EtSH adsorbed on a free monolayer of MoS2, coverage 0.72 × 10¹⁴ cm⁻², molecular state; r2SCAN+rVV10; shortest nonbonded H···S distance between adsorbate H and surface S 2.91 Å